DFT results

| formula | symmetry | case | method | remark | ionization potential [eV] |
|---|---|---|---|---|---|
| Cd2ZnS2Te(010) | Cm | 6.2 Å thick film | BEEF-vdW | - | 5.87 |
| ordered In0.5Ga0.5Se0.75Te0.25 | Pm | 2D sheet, 2 monolayers | rVV10 | doubtful | 5.47 |